First-principles data

| Compound | Space group | System | Method | Remark | Result | observed |
|---|---|---|---|---|---|---|
| AgCu₂Al₅ | Cm | Ga(Al) defect (next to 3 Ag, 5 Al and 5 Cu), 1 out of 15 | BEEF-vdW | - | electronic density of states near the Fermi level (within about 0.4 eV) 0.288 states/eV per atom | - |
| SnSe | - | Sb substituting for Sn in a sheet, 1 in 18 | BLYP | doubtful | E_vac − E_F 2.81 eV | - |
| Rb₄NiO₄ | C2/m | - | GGA-PBEsol | - | ΔE_f -1.08 eV atom⁻¹ | - |
| AuCu2Zn | I4/mmm | In substituting for Au, 1 in 8 | MS-B86bl | - | electronic density of states near the Fermi level (within about 0.4 eV) 0.299 states/eV per atom | - |
| La₃CSb | P6₃/mmc | - | r²SCAN | - | a 7.098 angstrom; lattice parameter c 6.248 angstrom | - |
| Sr₃Ag₂Zn₂P₄ | P3̄m1 | neutral V(Ag) defect, cell size N_atoms = 33 | GGA-PBEsol | - | electronic density of states near the Fermi level (within about 0.4 eV) 0.099 states/eV per atom | - |
| Sc4Ir2Au | R-3m | Zn substituting for Au, 1 in 4 | HSE | - | substitution energy 0.91 eV | - |
| Ca4In2O | I41/amd | (001) surface, 6.8 Å film | vdW-DF-cx | doubtful: it includes the strain energy of another functional's geometry | surface formation energy 0.87 J m-2 | - |
| Zr2TaSnSe8 | - | neutral Ta-on-Zr antisite (site 1 of 2) in a sheet, 36-atom cell | r²SCAN | - | E_vac − E_F 5.45 eV | - |
| Ba₆Sr₈Ni | R3̄ | - | r²SCAN | - | ΔE_f 0.01 eV atom⁻¹ | - |
| ZrCoSi | Pnma | (100) face, slab thickness = 16.0 Å | r2SCAN+rVV10 | - | surface formation energy 2.69 J m-2 | - |
| Mg₃Ga | R3̄m | (0001) face, slab thickness = 9.9 Å | HSE | - | calculated band gap 0.00 eV | - |
| HfNb2MoC4 | C2/m | - | HSE12s | - | calculated band gap 0.00 eV | - |
| W₂Pt₃Pd | Pmm2 | - | mBEEF | - | electronic density of states near the Fermi level (within about 0.2 eV) 0.554 states/eV per atom | - |
| Sb₂SSeTe | C2/m | free-standing 2D crystal, layer number N = 1 | HISS | - | calculated band gap 1.03 eV | - |
| copper metasilicate (CuSiO₃) | Pmma | - | LDA+U | not the ground state | maximum local spin moment 0.694 μB | - |
| PtPd3Au2 | P4/mmm | neutral Au vacancy, 24-atom cell, from the pure elements | HSE | doubtful: it includes the strain energy of another functional's geometry | formation enthalpy 1.36 eV | - |
| SrInP | P4/nmm | (100) face, slab thickness = 10.7 Å | r²SCAN | - | E_vac − E_F 3.59 eV | - |
| Mn₃Fe₈Si₅ | Pm3̄m | neutral V(Si) defect (site 3 of 3), cell size N_atoms = 32 | r2SCAN+rVV10 | doubtful | electronic density of states near the Fermi level (within about 0.4 eV) 0.517 states/eV per atom; spin polarization near the Fermi level 81.11 %; total magnetic moment per cell 14.02 μB; maximum local spin moment 2.982 μB | - |
| Ca₃AsP₂ | P6̄2m | Si(As) defect, 1 out of 6 | SCAN+rVV10 | doubtful: it includes the strain energy of another functional's geometry | substitution energy 2.09 eV | - |
| Mg2Pd2In3 | C2/m | - | HSE | - | electronic density of states near the Fermi level (within about 0.2 eV) 0.240 states/eV per atom | - |
| beta-TaNO | - | Mg(Ta) defect, 1 out of 8 | BEEF-vdW | doubtful: the cells may be in different spin or electronic states, so their differences needn't come from the stated change | calculated widest band gap in the vicinity of the Fermi level 0.905 eV; calculated energy gap between occupied and unoccupied states 0.296 eV | undoped TaNO (P21/c): band gap 2.5 eV |
| Ca2SrFeO6 | I4/m | - | vdW-DF | doubtful: the run may have ended in a false, metastable or unconverged electronic or spin state | magnetic moment per atom 0.26 μB per atom | - |
| PtAg3 | P-6m2 | - | EAM (force field) | - | elastic modulus C44 28.86 GPa; Poisson's ratio from the Hill-averaged bulk and shear moduli 0.356 | - |